{"formula": "Ge(111) covered by Nd₂O₃(01-11), lattice match 2", "xc": "r²SCAN+rVV10", "work of interfacial separation [J m⁻²]": 1.61, "closest atomic contact across the interface [Å]": 1.86, "interface dipole potential [eV]": -2.22}
{"formula": "C14 VBe₂", "xc": "r2SCAN", "computed VBM–CBM gap [eV]": 0.00}